When Zr5Si2Te (I4/mcm) is calculated with r2SCAN meta-GGA, the average Bader charge of Zr is 1.06 e, the average Bader charge of Si is -1.79 e and the average Bader charge of Te is -1.71 e.

We ran r²SCAN+rVV10 on La₈Si₃Sb₃ (C2, No. 5) and found that its average Bader charge of La is 1.34 e, its average Bader charge of Si is -1.90 e and its average Bader charge of Sb is -1.68 e.

We ran r²SCAN+rVV10 on C₂₀H₂₄Cd₂Cl₄N₂O₄ (P-1, No. 2) and found that its average Bader charge of N is -1.13 e, its average Bader charge of H is 0.15 e, its average Bader charge of Cd is 1.28 e, its average Bader charge of C is 0.20 e, its average Bader charge of O is -1.26 e and its average Bader charge of Cl is -0.67 e.

We ran r²SCAN+rVV10 on Bi2AuSe2 (P21/m) and found that its average Bader charge of Bi is 0.96 e, its average Bader charge of Au is -0.43 e and its average Bader charge of Se is -0.74 e.

We ran r²SCAN+rVV10 on PdC₁₀N₂H₈Cl₄ (P-1, No. 2) and found that its average Bader charge of N is -1.27 e, its average Bader charge of H is 0.13 e, its average Bader charge of Pd is 0.78 e, its average Bader charge of C is 0.23 e and its average Bader charge of Cl is -0.39 e.

When Ba2Ag3ZnAl4 (P-4m2) is calculated with r2SCAN meta-GGA, the average Bader charge of Ba is 1.23 e, the average Bader charge of Ag is -1.42 e, the average Bader charge of Zn is -0.70 e and the average Bader charge of Al is 0.63 e.

We ran r2SCAN meta-GGA on Rb3ScCr2S6 (C2/m) and found that its average Bader charge of Rb is 0.79 e, its average Bader charge of Sc is 1.89 e, its average Bader charge of Cr is 1.44 e and its average Bader charge of S is -1.19 e.

When ScZr₂Au₆ (C2/m, No. 12) is calculated with r2SCAN meta-GGA, the average Bader charge of Sc is 1.71 e, the average Bader charge of Zr is 1.81 e and the average Bader charge of Au is -0.89 e.

We ran r2SCAN meta-GGA on BaCr10S16 (P-1) and found that its average Bader charge of Ba is 1.62 e, its average Bader charge of Cr is 1.40 e and its average Bader charge of S is -0.97 e.

We ran r2SCAN meta-GGA on Ba₂Ir₄Sn₃Sb (P-4m2, No. 115) and found that its average Bader charge of Ba is 1.29 e, its average Bader charge of Ir is -1.13 e, its average Bader charge of Sn is 0.54 e and its average Bader charge of Sb is 0.32 e.

When AgAu2Bi (P4/mmm) is calculated with r2SCAN meta-GGA, the average Bader charge of Ag is 0.15 e, the average Bader charge of Au is -0.36 e and the average Bader charge of Bi is 0.57 e.

When Ca₂Mg₃Ni₂ (C2/m, No. 12) is calculated with r2SCAN meta-GGA, the average Bader charge of Ca is 1.26 e, the average Bader charge of Mg is 1.02 e and the average Bader charge of Ni is -2.80 e.

We ran r2SCAN meta-GGA on Zn2GaSn (I-42d) and found that its average Bader charge of Zn is 0.06 e, its average Bader charge of Ga is -0.06 e and its average Bader charge of Sn is -0.07 e.

When MgVPt6 (P4/mmm) is calculated with r2SCAN meta-GGA, the average Bader charge of Mg is 1.65 e, the average Bader charge of V is 1.45 e and the average Bader charge of Pt is -0.52 e.

When NaAlH4 (I41/a) is calculated with r2SCAN meta-GGA, the average Bader charge of Na is 0.87 e, the average Bader charge of Al is 2.30 e and the average Bader charge of H is -0.79 e.

When Ti₄MoMn₅ (P4/mmm, No. 123) is calculated with r2SCAN meta-GGA, the average Bader charge of Ti is 1.15 e, the average Bader charge of Mo is 0.07 e and the average Bader charge of Mn is -0.93 e.

When Ti₅Sb (P-62m, No. 189) is calculated with r2SCAN meta-GGA, the average Bader charge of Ti is 0.35 e and the average Bader charge of Sb is -1.75 e.

We ran r2SCAN meta-GGA on LaNi₄Ge₂ (R-3m, No. 166) and found that its average Bader charge of La is 1.46 e, its average Bader charge of Ni is -0.16 e and its average Bader charge of Ge is -0.42 e.

When Rb₄(O₂)₃ (Fdd2, No. 43) is calculated with r2SCAN meta-GGA, the average Bader charge of Rb is 0.86 e and the average Bader charge of O is -0.57 e.

We ran r2SCAN meta-GGA on Ba8PdGa2 (C2/m) and found that its average Bader charge of Ba is 0.78 e, its average Bader charge of Pd is -2.09 e and its average Bader charge of Ga is -2.08 e.

When FrTlH (R-3m, No. 166) is calculated with r²SCAN+rVV10, the average Bader charge of Fr is 0.72 e, the average Bader charge of Tl is -0.18 e and the average Bader charge of H is -0.54 e.

When Li3LuI6 (C2) is calculated with r²SCAN+rVV10, the average Bader charge of Li is 0.91 e, the average Bader charge of Lu is 1.93 e and the average Bader charge of I is -0.78 e.

We ran r2SCAN meta-GGA on Nb5Pt4Zn (P4/mmm) and found that its average Bader charge of Nb is 1.02 e, its average Bader charge of Pt is -1.12 e and its average Bader charge of Zn is -0.60 e.

When ScZrCoRh (F-43m) is calculated with r2SCAN meta-GGA, the average Bader charge of Sc is 1.54 e, the average Bader charge of Zr is 1.48 e, the average Bader charge of Co is -1.06 e and the average Bader charge of Rh is -1.97 e.